{"formula": "Cu2CdSiSeSTe2", "sg": "No. 1", "xc": "DFT-PBEsol", "K0 [GPa]": 65}
{"formula": "AuIn2Ag2Sb", "sg": "No. 166", "xc": "PET-OMAD-S (machine-learned potential)", "K0 [GPa]": 67}
{"formula": "Cs3RbS2", "sg": "No. 115", "xc": "PET-OMat-S (machine-learned potential)", "K0 [GPa]": 14}
{"formula": "Y2PtZn", "sg": "No. 123", "xc": "MACE-MPA-0 (machine-learned potential)", "K0 [GPa]": 79}